Simulation summary

At the r²SCAN level, recoil-free γ-ray resonance absorption by iridium-193 in LaIrSe₃ (Pnma) shows a nuclear quadrupole splitting of Ir of 1.47 mm/s, a principal component of the electric field gradient at the iridium site of 8.99 ×10²¹ V/m² and an electric field gradient asymmetry η at the iridium nucleus of 0.62.

According to r²SCAN, the 197Au Mössbauer spectrum of SrAg2Au3 (P6/mmm) has a nuclear quadrupole splitting of Au of -2.42 mm/s, a principal component of the electric field gradient at the gold site of -20.8 ×10²¹ V/m² and an electric field gradient asymmetry η at the gold nucleus of 0.78.

According to r²SCAN, recoil-free γ-ray resonance absorption by iridium-193 in Fe₆IrSi (P4/mmm) has a nuclear quadrupole splitting of Ir of -0.53 mm/s, a principal component of the electric field gradient at the iridium site of -3.41 ×10²¹ V/m² and an electric field gradient asymmetry η at the iridium nucleus of 0.00.

At the r²SCAN level, recoil-free γ-ray resonance absorption by iridium-193 in Ca₂IrInN (P4/mmm) shows a nuclear quadrupole splitting of Ir of -6.00 mm/s, a principal component of the electric field gradient at the iridium site of -38.9 ×10²¹ V/m² and an electric field gradient asymmetry η at the iridium nucleus of 0.00.

According to r²SCAN, the 193Ir Mössbauer spectrum of HfTi4Ir (C2/m) has a nuclear quadrupole splitting of Ir of -1.16 mm/s, a principal component of the electric field gradient at the iridium site of -7.09 ×10²¹ V/m² and an electric field gradient asymmetry η at the iridium nucleus of 0.63.

According to r²SCAN, the 197Au Mössbauer spectrum of Ba8NiPdAu2 (P2/m) has a nuclear quadrupole splitting of Au of 0.90 mm/s, a principal component of the electric field gradient at the gold site of 8.15 ×10²¹ V/m² and an electric field gradient asymmetry η at the gold nucleus of 0.53.

At the r2SCAN+rVV10 level, recoil-free γ-ray resonance absorption by gold-197 in Tl₂BiAuCl₆ (P1) shows a nuclear quadrupole splitting of Au of -3.66 mm/s, a principal component of the electric field gradient at the gold site of -34.2 ×10²¹ V/m² and an electric field gradient asymmetry η at the gold nucleus of 0.20.

According to r2SCAN+rVV10, the 193Ir Mössbauer spectrum of Sr2IrCu (R3m) has a nuclear quadrupole splitting of Ir of 2.27 mm/s, a principal component of the electric field gradient at the iridium site of 14.7 ×10²¹ V/m² and an electric field gradient asymmetry η at the iridium nucleus of 0.00.

According to r²SCAN, recoil-free γ-ray resonance absorption by gold-197 in Pd₈AuSe₂ (Cm) has a nuclear quadrupole splitting of Au of 1.14 mm/s, a principal component of the electric field gradient at the gold site of 10.7 ×10²¹ V/m² and an electric field gradient asymmetry η at the gold nucleus of 0.21.

According to r²SCAN, recoil-free γ-ray resonance absorption by iridium-193 in HfRhIrSn (F4̄3m) has a nuclear quadrupole splitting of Ir of 0.03 mm/s, a principal component of the electric field gradient at the iridium site of 0.182 ×10²¹ V/m² and an electric field gradient asymmetry η at the iridium nucleus of 0.00.

At the r²SCAN level, recoil-free γ-ray resonance absorption by gold-197 in YAuSi (P6̄m2) shows a nuclear quadrupole splitting of Au of 2.82 mm/s, a principal component of the electric field gradient at the gold site of 26.6 ×10²¹ V/m² and an electric field gradient asymmetry η at the gold nucleus of 0.00.

At the r²SCAN level, recoil-free γ-ray resonance absorption by gold-197 in Sc₃Au₂Sn (Cmmm) shows a nuclear quadrupole splitting of Au of -0.46 mm/s, a principal component of the electric field gradient at the gold site of -4.05 ×10²¹ V/m² and an electric field gradient asymmetry η at the gold nucleus of 0.63.